Simulation summary

formula & system & functional & remark & mean absolute ⁷¹Ga NQCC (C_Q) across 22 sites where that atom is Ga [MHz] & smallest magnitude of the ⁷¹Ga quadrupole coupling constant C_Q over 22 sites where the metal is Ga [MHz] & maximum magnitude of C_Q(⁷¹Ga) over 22 such Ga sites [MHz] & standard deviation (1σ) of the magnitude of the ⁷¹Ga quadrupolar coupling constant C_Q over 22 sites where that atom is Ga [MHz] & site-averaged size of the nuclear quadrupole coupling constant C_Q of ⁷¹Ga over 8 sites with 3 O and 1 H neighbors [MHz] & site-averaged size of the nuclear quadrupole coupling constant C_Q of ⁷¹Ga over 12 sites with 4 O and 1 H neighbors [MHz] \\
\hline
amorphous oxide of In and Ga in the atomic ratio 1:2 & nearest metal to an H on metal at interstitial H (charge -1) & HSE06 on r2SCAN geometries & such values missed their lab check; a learned potential made the glass; some sites include a lasting rearrangement of the glass; most sites probably have a lower form & 21.1 & 10.3 & 36.3 & 8.2 & 25.6 & 16.5 \\